Calculated properties

AlN, defect pair of an oxygen substitutional on nitrogen and a zinc substitutional on aluminum (O_N–Zn_Al), charge +1, spin 1/2, about Cs symmetry, nucleus: N with 3 Al at 1.86 to 1.90 Å and 1 Zn at 1.92 Å, 3.26 Å from the atom with the most spin, mean of 2 alike by DD-PBE0 on HSE06 geometries → isotropic ¹⁴N hyperfine coupling a 3.05 MHz, axial ¹⁴N hyperfine coupling b (A∥ = a + 2b) 5.32 MHz, quadrupole coupling eQVzz/h of ¹⁴N 1.49 MHz, net spin on the atom (in its Voronoi cell) 0.100 electrons
zinc-blende BN, defect pair of a carbon substitutional on nitrogen and a carbon substitutional on nitrogen (C_N–C_N), charge +1, spin 1/2, about C2v symmetry, nucleus: N with 4 B at 1.51 to 1.59 Å, 2.74 Å from the atom with the most spin, mean of 4 alike by HSE06 → isotropic ¹⁴N hyperfine coupling a 1.36 MHz, axial ¹⁴N hyperfine coupling b (A∥ = a + 2b) 1.41 MHz, quadrupole coupling eQVzz/h of ¹⁴N 0.42 MHz, field-gradient asymmetry η 0.88, net spin on the atom (in its Voronoi cell) 0.020 electrons, net s spin on the atom (in its PAW sphere) 0.001 electrons